Computed values

Eu(SO4)F in Pnma
functional: DFT (r2SCAN)
E_VBM − E_VBM(opposite spin): 0.15 eV
CBM offset between the two spin channels: 3.83 eV

PdRhGeO6 in P42nm
functional: DFT (r2SCAN)
E_VBM − E_VBM(opposite spin): 0.15 eV
CBM offset between the two spin channels: 0.22 eV

trigonal rubidium potassium ruthenium fluoride (RbKRuF₆) in No. 149
functional: DFT (r2SCAN)
E_VBM − E_VBM(opposite spin): 0.72 eV
CBM offset between the two spin channels: 1.84 eV

Pu3TeCl7 in P3m1
functional: r2SCAN+rVV10
E_VBM − E_VBM(opposite spin): 0.94 eV
CBM offset between the two spin channels: 1.64 eV

monoclinic ScVSbO₆ in No. 15
functional: r2SCAN+U
E_VBM − E_VBM(opposite spin): 1.08 eV
CBM offset between the two spin channels: 0.66 eV

trigonal rubidium tungsten fluoride (Rb₂WF₆) in No. 164
functional: r2SCAN+U
E_VBM − E_VBM(opposite spin): 3.78 eV
CBM offset between the two spin channels: 0.88 eV

V3BO6 in Pnma
functional: r2SCAN+U
E_VBM − E_VBM(opposite spin): 2.78 eV
CBM offset between the two spin channels: 1.40 eV

hexagonal rubidium manganese vanadium oxide (RbMnVO₄) in No. 173
functional: r2SCAN+U
E_VBM − E_VBM(opposite spin): 0.65 eV
CBM offset between the two spin channels: 0.07 eV

triclinic C₁₂H₁₂Eu₂O₁₆ in No. 2
functional: r2SCAN+rVV10
E_VBM − E_VBM(opposite spin): 0.09 eV
CBM offset between the two spin channels: 2.96 eV

triclinic Ba₄Ag₂Mn₂O₂(AsO₃)(AsO₄)₃ in No. 1
functional: r2SCAN+U
E_VBM − E_VBM(opposite spin): 0.20 eV
CBM offset between the two spin channels: 1.44 eV

BaV8O16 in P-1
functional: r2SCAN+U
E_VBM − E_VBM(opposite spin): 2.16 eV
CBM offset between the two spin channels: 0.87 eV

IrTa(PO4)3 in P1
functional: DFT (r2SCAN)
E_VBM − E_VBM(opposite spin): 0.23 eV
CBM offset between the two spin channels: 2.27 eV

monoclinic NpBr₄ (neptunium(IV) bromide) in No. 12
functional: r2SCAN+rVV10
E_VBM − E_VBM(opposite spin): 0.31 eV
CBM offset between the two spin channels: 1.04 eV

Ag2HgCdF8 in F222
functional: DFT (r2SCAN)
E_VBM − E_VBM(opposite spin): 0.22 eV
CBM offset between the two spin channels: 1.21 eV

rhombohedral cesium potassium plutonium fluoride (CsK₂PuF₆) in No. 146
functional: r2SCAN+U
E_VBM − E_VBM(opposite spin): 4.24 eV
CBM offset between the two spin channels: 0.35 eV

monoclinic CaPu(PO₄)₂ in No. 12
functional: r2SCAN+U
E_VBM − E_VBM(opposite spin): 0.13 eV
CBM offset between the two spin channels: 0.94 eV